Computed values

PBEsol predicts that a neutral vacant Ni site in GaNi$_2$Y in No. 194 (32-atom cell, from the pure elements) has a ΔE$_f$ of 0.95 eV.

HSE06 gives Ge-site As in NiIrGe$_2$Si$_2$ in No. 166 (1 in 8) a substitutional energy of 0.00 eV.

HISS gives Al$_3$Ni$_2$ in No. 139 a computed E$_g$ of 0.00 eV.

PET-OMat-S+D3(BJ) (machine-learned potential) gives the (100) surface of AgZnPS4 in I-4 (14.2 Å film) a surface formation energy of 0.45 J m⁻².

HSE12s gives the (001) surface of In4Bi in C2/m (11.0 Å film) a vacuum work function of 3.97 eV.

PBEsol predicts that a neutral As-on-S antisite in AgAsS in No. 62 (48-atom cell, from the pure elements) has a ΔE$_f$ of 1.02 eV.

LDA gives MoSnTe$_4$ in No. 187 (remark: doubtful) a DOS near E$_F$ (about ±0.4 eV) of 0.399 states/eV per atom.

PBEsol+DMFT predicts that a neutral Mn vacancy (4-fold site) in BaSr2Mn2Si4O14 in C2 (46-atom cell) has a max. long-lived d moment (PM state) of 3.907 Bohr magnetons and a maximum equal-time d-shell moment of 3.998 Bohr magnetons.

HSE06 gives the (010) facet of HgCdMgS$_3$ in No. 44 (8.2 Å film) a computed E$_g$ of 2.43 eV.

HSE06 gives a neutral Zr-on-Pb antisite in ZrPbTl$_2$S$_4$ in No. 15 (32-atom cell, from the pure elements) (remark: doubtful: it includes the strain energy of another functional's geometry) a ΔE$_f$ of -1.09 eV.

r2SCAN gives the (010) facet of Cr$_2$FeSe$_4$ in No. 12 (3.6 Å film) a ⟨d$_{NN}$⟩ of 2.439 Å, a distance between the top and bottom atomic planes of the slab of 2.595 Å and a shortest interatomic distance of 2.433 Å.

r2SCAN predicts that CuNiCo$_{10}$ in No. 156 has a DOS near E$_F$ (about ±0.4 eV) of 0.721 states/eV per atom, a spin polarization near the Fermi level of -66.37 % and a maximum local spin moment of 1.960 Bohr magnetons.

r2SCAN gives W$_4$TaZr in No. 186 a density of 15.56 g/cm3, a ⟨d$_{NN}$⟩ of 2.789 Å, a unit-cell parameter a of 5.351 Å, a lattice constant c of 8.675 Å, an average nearest-neighbor distance around Ta (CN = 16) of 3.162 Å and an average nearest-neighbor distance around Zr (CN = 16) of 3.162 Å.

PET-OMat-S (machine-learned potential) predicts that KTlTe2 in I4/mcm has a stiffness matrix element C44 of 0.57 GPa, a Poisson's ratio (Hill) of 0.402, a longitudinal acoustic velocity (polycrystalline average) of 1.861 km/s, a v$_t$ (polycrystal) of 0.754 km/s and an elastic-constant Debye temperature T$_D$ of 76.19 K.

r2SCAN gives CuNiCa$_3$ in No. 11 a DOS near E$_F$ (about ±0.4 eV) of 0.531 states/eV per atom.

PBEsol+DMFT gives MnPSe$_4$ in No. 12 a max. long-lived d moment (PM state) of 2.700 Bohr magnetons and a maximum equal-time d-shell moment of 3.043 Bohr magnetons.

HSE12s predicts that the (010) facet of Ag$_4$Au$_3$ in No. 71 (4.1 Å film) (remark: doubtful: it includes the strain energy of another functional's geometry) has a surface formation energy of 0.91 J m⁻².

HSE06 predicts that a (110) film of Ni3InAl2 (about 8 Å thick (on the ordered crystal's own axes), with Ga for the outermost Al) (remark: doubtful) has a vacuum work function of 4.65 eV.

r2SCAN+D3(BJ)-ATM predicts that the (100) facet of Sn$_2$PtPd$_2$ in No. 36 (8.6 Å film) has a vacuum work function of 4.60 eV.

PBEsol predicts that a (110) slab of BiMnO$_4$ (about 8 Å thick (on the ordered crystal's own axes)) has a maximum local spin moment of 2.071 Bohr magnetons.

HSE06 predicts that a neutral Se vacancy (next to 3 Ga and 3 In) in In4GaTe3Se2 in Cm (30-atom cell, from the pure elements) (remark: doubtful: it includes the strain energy of another functional's geometry) has a ΔE$_f$ of 1.15 eV.

In experiments on Si0.5Ge0.5 (alloy, amorphous), the optical gap is 1.45 eV (film, hydrogenated a-Si,Ge:H, about 50 at.% Ge, glow discharge, Tauc plot). LDA gives SiGe in Pnnm a computed widest DOS gap near the Fermi level E$_F$ of 0.466 eV and a computed gap between the highest occupied and lowest unoccupied levels of 0.466 eV.

r2SCAN gives Ga8Al4AsPSb10 in Cm an average nearest-neighbor distance around As (CN = 4) of 2.565 Å and an average nearest-neighbor distance around P (CN = 4) of 2.494 Å.

SevenNet-0 (machine-learned potential) predicts that a neutral vacant Mn site in Rh$_5$Mn in No. 123 (48-atom cell, Mn-rich) (remark: doubtful: it relaxed to a cell whose proportions differ from the given one's by over 8%) has a ΔE$_f$ of 1.24 eV.

HSE06 gives N-site S (next to 2 Al, 3 In and 1 Sc) in AlIn$_2$ScN$_4$ in No. 10 (1 in 16) a computed widest DOS gap near the Fermi level E$_F$ of 1.329 eV and a computed gap between the highest occupied and lowest unoccupied levels of 0.000 eV.

rVV10 predicts that MnTa2S6 in C2/m has a unit-cell parameter a of 15.43 Å, a b of 3.406 Å, a lattice constant c of 7.095 Å, a density of 5.721 g/cm3, a ⟨d$_{NN}$⟩ of 2.397 Å and a lattice angle β of the conventional cell of 108.5 degrees.

r2SCAN gives VTlCs$_2$Se$_4$ in No. 121 (remark: doubtful) a directional harmonic mean hole mass ⟨1/m$_h$*⟩⁻¹ of 1.321 m₀.

r2SCAN gives Nb$_3$Ag$_2$Se$_6$Te in No. 38 a formation enthalpy of -0.75 eV/atom.

r2SCAN+SOC predicts that Al$_4$GaPSb$_4$ in No. 44 has a directional harmonic mean hole mass ⟨1/m$_h$*⟩⁻¹ of 0.180 m₀.

r2SCAN predicts that Al-site Ge (3-fold site) in Al$_5$Ba$_3$ in No. 194 (1 in 20) has a substitutional energy of -0.84 eV.

r2SCAN gives ordered Bi$_2$S$_{2.5}$Se$_{0.5}$ in No. 12 a unit-cell parameter a of 17.79 Å, a b of 4.083 Å, a lattice constant c of 8.276 Å, a density of 6.103 g/cm3, a ⟨d$_{NN}$⟩ of 2.681 Å and a lattice angle β of the conventional cell of 103.3 degrees.

LDA predicts that the (010) facet of Al$_4$InP$_2$As$_3$ in No. 8 (4.0 Å film) (remark: doubtful: it includes the strain energy of another functional's geometry) has a surface formation energy of 0.75 J m⁻².